Simulation summary

We ran DD-PBE0 on HSE06 geometries on the boron–vacancy complex (B$_{Ga}$–V$_{Ga}$) in gallium nitride (charge -1, spin 1, about C1 symmetry, nucleus: Ga with 4 N at 1.92 to 1.99 Å, 3.62 Å from the atom with the most spin) (remark: the isotropic part lacks core polarization) and found that its ⁶⁹Ga isotropic hyperfine coupling is -51.3 MHz and its ⁶⁹Ga anisotropic hyperfine parameter b (A∥ = a + 2b) is 0.51 MHz.